First-principles data

Aluminum-site lanthanum (La_Al) in copper dialuminide in I4/mcm, No. 140 was studied in r²SCAN, where its μ(La) equals 0 μ_B, its V_rel equals 23.1 Å3, its shortest La-Cu interatomic distance equals 2.93 Å and its shortest La-Al interatomic distance equals 2.96 Å.